DFT results

formula	symmetry	method	hole mass (at 2° from a) [m_e]	hole mass (at 23° from [01−1]) [m_e]	hole mass (at 12° from the normal to the ac plane) [m_e]
NaIn2TiBr6	P-1	r2SCAN+U+rVV10	1.6	10	24